Calculated properties

Within DFT (r2SCAN), orthorhombic Ga$_{2}$SbAs in #65 is found to have a mixing enthalpy with respect to P42/mnm GaAs and P42/mnm GaSb of 19.45 meV/atom. Ga4Sb3As in Amm2 was studied in TPSSh (remark: doubtful: it includes the strain energy of another functional's geometry), where its mixing enthalpy with respect to P42/mnm GaAs and P42/mnm GaSb equals 21.62 meV/atom.